{"compound": "rhombohedral cesium hexafluoroosmate(V)", "space_group": "No. 166", "method": "r2SCAN", "electrons per atom (filled shells, Cs 5p)": 6.0, "band centre from the valence band top (filled shells, Cs 5p) [eV]": -5.47, "electrons per atom (filled shells, Os 5d)": 5.0, "band centre from the valence band top (filled shells, Os 5d) [eV]": -4.25, "electrons per atom (filled shells, F 2p)": 5.5, "band centre from the valence band top (filled shells, F 2p) [eV]": -3.83}
{"compound": "monoclinic barium platinum silicide (BaPt5Si12)", "space_group": "No. 12", "method": "r2SCAN", "electrons per atom (filled shells, Ba 5p)": 5.9, "band centre from the Fermi level (filled shells, Ba 5p) [eV]": -13.47, "electrons per atom (filled shells, Pt 5d)": 8.9, "band centre from the Fermi level (filled shells, Pt 5d) [eV]": -4.88, "electrons per atom (filled shells, Si 3p)": 2.8, "band centre from the Fermi level (filled shells, Si 3p) [eV]": -4.31}
{"compound": "monoclinic calcium cerium yttrium nitride (CaCeY2N4)", "space_group": "No. 10", "method": "r2SCAN", "electrons per atom (filled shells, Ce 5d)": 1.7, "band centre from the valence band top (filled shells, Ce 5d) [eV]": -2.00, "electrons per atom (filled shells, Ce 4f)": 0.9, "band centre from the valence band top (filled shells, Ce 4f) [eV]": -0.97, "electrons per atom (filled shells, Y 4d)": 1.5, "band centre from the valence band top (filled shells, Y 4d) [eV]": -1.79}
{"compound": "In2SbAs", "space_group": "I-42d", "method": "r2SCAN+rVV10", "electrons per atom (filled shells, In 5s)": 1.1, "band centre from the valence band top (filled shells, In 5s) [eV]": -5.89, "electrons per atom (filled shells, In 5p)": 1.8, "electrons per atom (filled shells, Sb 5s)": 1.5, "band centre from the valence band top (filled shells, Sb 5s) [eV]": -9.20, "electrons per atom (filled shells, Sb 5p)": 3.5}
{"compound": "monoclinic Y2Fe2Si2C", "space_group": "No. 12", "method": "r2SCAN", "electrons per atom (filled shells, Y 4d)": 2.1, "electrons per atom (filled shells, Fe 3d)": 6.9, "band centre from the Fermi level (filled shells, Fe 3d) [eV]": -2.39, "electrons per atom (filled shells, Si 3p)": 3.0, "band centre from the Fermi level (filled shells, Si 3p) [eV]": -3.15, "electrons per atom (filled shells, C 2p)": 3.3}
{"compound": "monoclinic sodium yttrium indium oxide (Na3YIn2O6)", "space_group": "No. 12", "method": "r2SCAN", "electrons per atom (filled shells, O 2p)": 5.1, "band centre from the valence band top (filled shells, O 2p) [eV]": -1.24}
{"compound": "cubic potassium lead oxide (K2Pb2O3)", "space_group": "No. 199", "method": "r2SCAN", "electrons per atom (filled shells, K 3p)": 6.0, "band centre from the valence band top (filled shells, K 3p) [eV]": -13.37, "electrons per atom (filled shells, Pb 6s)": 1.6, "band centre from the valence band top (filled shells, Pb 6s) [eV]": -6.79, "electrons per atom (filled shells, Pb 6p)": 1.3, "band centre from the valence band top (filled shells, Pb 6p) [eV]": -2.85}
{"compound": "Rb6PbF12", "space_group": "R-3", "method": "r2SCAN", "electrons per atom (filled shells, F 2p)": 5.6, "band centre from the Fermi level (filled shells, F 2p) [eV]": -2.29}
{"compound": "orthorhombic calcium copper phosphide (Ca2CuP)", "space_group": "No. 38", "method": "r2SCAN", "electrons per atom (filled shells, Cu 3d)": 9.8, "band centre from the Fermi level (filled shells, Cu 3d) [eV]": -2.96, "electrons per atom (filled shells, P 3p)": 4.8, "band centre from the Fermi level (filled shells, P 3p) [eV]": -2.69}
{"compound": "trigonal CaLaZn2Ga2 intermetallic", "space_group": "No. 164", "method": "r2SCAN", "electrons per atom (filled shells, Ga 4s)": 1.4, "band centre from the Fermi level (filled shells, Ga 4s) [eV]": -6.12, "electrons per atom (filled shells, Ga 4p)": 3.1, "band centre from the Fermi level (filled shells, Ga 4p) [eV]": -1.66}
{"compound": "SnGe3I8", "space_group": "R-3m", "method": "r2SCAN+rVV10", "electrons per atom (filled shells, I 5p)": 5.1, "band centre from the valence band top (filled shells, I 5p) [eV]": -2.24}
{"compound": "cubic V6NiPt intermetallic", "space_group": "No. 200", "method": "r2SCAN", "electrons per atom (filled shells, V 3d)": 4.0, "band centre from the Fermi level (filled shells, V 3d) [eV]": -1.81, "electrons per atom (filled shells, Ni 3d)": 8.7, "band centre from the Fermi level (filled shells, Ni 3d) [eV]": -2.60, "electrons per atom (filled shells, Pt 5d)": 8.7, "band centre from the Fermi level (filled shells, Pt 5d) [eV]": -5.07}
{"compound": "tetragonal W2Cr intermetallic", "space_group": "No. 139", "method": "r2SCAN", "electrons per atom (filled shells, W 5d)": 4.9, "band centre from the Fermi level (filled shells, W 5d) [eV]": -3.17, "electrons per atom (filled shells, Cr 3d)": 5.2, "band centre from the Fermi level (filled shells, Cr 3d) [eV]": -2.42}
{"compound": "monoclinic C2H3O7PU", "space_group": "No. 14", "method": "r2SCAN+rVV10", "electrons per atom (filled shells, C 2p)": 2.5, "band centre from the valence band top (filled shells, C 2p) [eV]": -4.47, "electrons per atom (filled shells, P 3p)": 1.2, "band centre from the valence band top (filled shells, P 3p) [eV]": -5.15, "electrons per atom (filled shells, O 2p)": 4.6, "band centre from the valence band top (filled shells, O 2p) [eV]": -2.76}
{"compound": "Sc3Pd4Sn", "space_group": "P4/mmm", "method": "r2SCAN", "electrons per atom (filled shells, Sc 3d)": 1.7, "band centre from the Fermi level (filled shells, Sc 3d) [eV]": -2.57, "electrons per atom (filled shells, Pd 4d)": 9.3, "band centre from the Fermi level (filled shells, Pd 4d) [eV]": -3.63, "electrons per atom (filled shells, Sn 5s)": 1.4, "band centre from the Fermi level (filled shells, Sn 5s) [eV]": -8.00}
{"compound": "orthorhombic La2ScNiIr2Sn3", "space_group": "No. 38", "method": "r2SCAN", "electrons per atom (filled shells, La 5d)": 2.3, "band centre from the Fermi level (filled shells, La 5d) [eV]": -2.71, "electrons per atom (filled shells, La 4f)": 0.2, "band centre from the Fermi level (filled shells, La 4f) [eV]": -1.82, "electrons per atom (filled shells, Sc 3d)": 1.7, "band centre from the Fermi level (filled shells, Sc 3d) [eV]": -2.43}
{"compound": "monoclinic VCr3Mn2 intermetallic", "space_group": "No. 8", "method": "r2SCAN", "electrons per atom (filled shells, V 3d)": 4.0, "band centre from the Fermi level (filled shells, V 3d) [eV]": -1.96, "electrons per atom (filled shells, Cr 3d)": 5.1, "band centre from the Fermi level (filled shells, Cr 3d) [eV]": -2.56, "electrons per atom (filled shells, Mn 3d)": 5.6, "band centre from the Fermi level (filled shells, Mn 3d) [eV]": -3.39}
{"compound": "orthorhombic NbV4Ga intermetallic", "space_group": "No. 65", "method": "r2SCAN", "electrons per atom (filled shells, Nb 4d)": 4.5, "band centre from the Fermi level (filled shells, Nb 4d) [eV]": -2.11, "electrons per atom (filled shells, V 3d)": 3.9, "band centre from the Fermi level (filled shells, V 3d) [eV]": -1.73, "electrons per atom (filled shells, Ga 4s)": 1.2, "band centre from the Fermi level (filled shells, Ga 4s) [eV]": -7.33}
{"compound": "tetragonal Ti9ZnIn2 intermetallic", "space_group": "No. 123", "method": "r2SCAN", "electrons per atom (filled shells, In 5p)": 2.9, "band centre from the Fermi level (filled shells, In 5p) [eV]": -2.44}
{"compound": "tetragonal cesium rubidium mercury fluoride (CsRb2HgF5)", "space_group": "No. 140", "method": "r2SCAN", "electrons per atom (filled shells, Cs 5p)": 5.9, "band centre from the valence band top (filled shells, Cs 5p) [eV]": -6.27, "electrons per atom (filled shells, Rb 4p)": 6.0, "band centre from the valence band top (filled shells, Rb 4p) [eV]": -8.09, "electrons per atom (filled shells, Hg 5d)": 9.9, "band centre from the valence band top (filled shells, Hg 5d) [eV]": -4.97}
{"compound": "monoclinic Mg(ClO3)2·2H2O", "space_group": "No. 14", "method": "r2SCAN+rVV10", "electrons per atom (filled shells, H 1s)": 0.3, "band centre from the valence band top (filled shells, H 1s) [eV]": -6.88, "electrons per atom (filled shells, Cl 3p)": 2.4, "band centre from the valence band top (filled shells, Cl 3p) [eV]": -6.82, "electrons per atom (filled shells, O 2p)": 4.9, "band centre from the valence band top (filled shells, O 2p) [eV]": -3.17}
{"compound": "Y5AuGa4", "space_group": "P4/mmm", "method": "r2SCAN", "electrons per atom (filled shells, Y 4d)": 2.1, "band centre from the Fermi level (filled shells, Y 4d) [eV]": -2.43, "electrons per atom (filled shells, Au 5d)": 9.6, "band centre from the Fermi level (filled shells, Au 5d) [eV]": -5.11, "electrons per atom (filled shells, Ga 4s)": 1.2, "band centre from the Fermi level (filled shells, Ga 4s) [eV]": -6.53}
{"compound": "cubic thorium iridium chloride (Th6IrCl15)", "space_group": "No. 229", "method": "r2SCAN+rVV10", "electrons per atom (filled shells, Cl 3p)": 5.3, "band centre from the valence band top (filled shells, Cl 3p) [eV]": -5.15}
{"compound": "tetragonal calcium platinum indium germanide (Ca2Pt3InGe4)", "space_group": "No. 115", "method": "r2SCAN", "electrons per atom (filled shells, Ge 4s)": 1.5, "band centre from the Fermi level (filled shells, Ge 4s) [eV]": -9.01, "electrons per atom (filled shells, Ge 4p)": 3.1, "band centre from the Fermi level (filled shells, Ge 4p) [eV]": -3.62}